DFT results

Within TASK, C_O near the a-Al2O3/a-InGaZn4O7 interface (1.9 Å from interface 1 on the amorphous InGaZn4O7 side) (remark: one site in one model; shallow levels aren't counted; includes a wider rearrangement of the stack) is found to have a stable charge state at the a-InGaZn4O7 VBM of 6 e and a stable charge state with the Fermi level at the conduction band minimum of a-InGaZn4O7 of -2 e.